| compound | case | functional | remark | result |
|---|---|---|---|---|
| CHCCCHCHO* dissociation to CHCCCHCO* + H* at the (100) surface of rhodium | - | r2SCAN+rVV10//rev-vdW-DF2 | the same calculation in rev-vdW-DF2 missed its lab check | E_TS − E_IS, with the adsorbed reactant as initial state 0.35 eV |
| the reaction cyclo[C(CHCH2)CCCHCH]* → cyclo[C(CHCH)CCCHCH]* + H* on Al-terminated NiAl(100) | - | optB88-vdW//rev-vdW-DF2 | the same calculation in rev-vdW-DF2 missed its lab check | E_TS − E_IS, with the adsorbed reactant as initial state 0.66 eV |
| decomposition of surface-bound Ru(CH2CHCHCH2)(CO)3 to surface-bound Ru(CH2CHCHCH)(CO)3 and H on Ru(0001) with 7.5 coadsorbed NH per nm² | surface cell area 1.59 nm² | RPBE//rev-vdW-DF2 | a ligand is bound by another atom than usual; the layer has a lower arrangement that the search missed; the reactant is unbound in this method, so this means little | E_TS − E_IS, with the adsorbed reactant as initial state 0.81 eV |
| dissociation step *CHC → *CH + *C on the (110) facet of RuAl terminated by both Al and Ru | - | RPBE//rev-vdW-DF2 | - | E_TS − E_IS, with the adsorbed reactant as initial state 1.17 eV |
| scission of surface-bound CHCCCO into surface-bound CHCC and CO on Ir(100) | - | optB88-vdW//rev-vdW-DF2 | the same calculation in rev-vdW-DF2 missed its lab check | E_TS − E_IS, with the adsorbed reactant as initial state 0.43 eV |
| reaction Al(C2H5)2(Cp)* → Al(C2H5)(Cp)* + C2H5* on Al-terminated θ-CuAl2(001) | - | rev-vdW-DF2 | this method missed its lab check; an adsorbate's ring lies on the surface, and has nearly left its metal | E_TS − E_IS, with the adsorbed reactant as initial state 0.25 eV |
| the reaction CH3CH2CH2* → CH3CHCH2* + H* on Al-terminated D023-ZrAl3(110) | - | optB88-vdW//rev-vdW-DF2 | the same calculation in rev-vdW-DF2 missed its lab check | E_TS − E_IS, with the adsorbed reactant as initial state 1.09 eV |
| reaction Al(CH3)2(Cp)* → Al(CH3)(Cp)* + CH3* on Al/Cu-terminated η2-CuAl(001) (axes b < c < a) | - | r2SCAN+rVV10//rev-vdW-DF2 | the same calculation in rev-vdW-DF2 missed its lab check; the top lies below the separated reactants or products | E_TS − E_IS, with the adsorbed reactant as initial state 0.08 eV; transition-state energy relative to the gas-phase reactant -1.61 eV |